Computed values

## rhombohedral HfZr3Fe6Al2 in R3m, rhombohedral
r²SCAN results
mass density: 7.66 g cm⁻³
decomposition energy ΔEd (compound minus competing phases): 21 meV per atom
cohesion energy: 5.18 eV atom⁻¹
N(EF): 0.65 per eV per atom

## orthorhombic Hf2ZrAlN in Cmcm, orthorhombic, (130)-oriented surface
BEEF-vdW, on RPBE's structures results
BEEF-vdW oxygen adsorption energy E_ads: -2.95 eV

## spinel HgAl2S4, (311)-oriented surface
the study of adsorption in HSE06 (starting from r2SCAN+rVV10's structures) results
E_ads of CO (HSE06): -0.64 eV

## monoclinic CuAl3PN5 in P21, monoclinic, (102)-oriented surface
r2SCAN+rVV10 results
surface formation energy: 2.19 J/m2

## Ag3Mg2AsO6 in C2/m, elements: metals
r2SCANh results
lowest antisite pair formation energy: 2.98 eV

## tetragonal LiNb3O8 in P-421m, tetragonal
r²SCAN results
formation energy from the elements: -2.85 eV atom⁻¹

## As4Se3S3 in Cm
r2SCAN+rVV10 results
mass density: 4.51 g cm⁻³
decomposition energy ΔEd (compound minus competing phases): 42 meV per atom
cohesion energy: 3.08 eV atom⁻¹
lab value: As4Se3S3 (amorphous): density = 3.92 g/cm³

## monoclinic LiY2CuSe4 in P21/c, monoclinic
r²SCAN results
shallow-donor binding energy in the hydrogenic effective-mass approximation: 106.8 meV
effective donor Bohr radius aD: 4.8 angstrom
ε_static (point-charge screening): 14.2

## monoclinic Al2(CN2)3 in C2/m, monoclinic, (13-1)-oriented surface
r²SCAN results
surface formation energy: 0.41 J/m2

## tetragonal ordered SiTe1.25Se0.75 in I-4, tetragonal, antimony-for-tellurium substitution
the study of a defect (r2SCAN, against HSE06's band edges) results
defect formation energy E_f (EF at midgap, most favorable chemical potentials): 1.48 eV

## hexagonal Ca3MnN3 in P63/m, hexagonal, compare: structure
DFT-LDA results
V_LDA: 14.91 A^3/atom
LDA formation energy: -1.132 eV atom⁻¹
maximum atomic moment m_max within the LDA: 0.97 μB

## hexagonal Al2Te3 in P61, hexagonal, (10-10)-oriented surface
r2SCAN+rVV10 results
VBM depth below vacuum: 5.44 eV

## tetragonal CdB2O4 in I-4, tetragonal
HSE results
calculated Eg: 5.52 eV

## orthorhombic ZnGaPS in Pmn21, orthorhombic
HSE results
calculated min. direct gap: 2.76 eV
calculated electronic band gap Eg with SOC included: 2.75 eV
mass density: 4.06 g cm⁻³
decomposition energy ΔEd (compound minus competing phases): 30 meV per atom

## tetragonal BaNi8Al10 in P4/mmm, tetragonal
r²SCAN results
calculated Eg: 0.00 eV

## rhombohedral Ba9W7O27 in R-3m, rhombohedral
r²SCAN results
total magnetic moment per atom: 0.01 μB/atom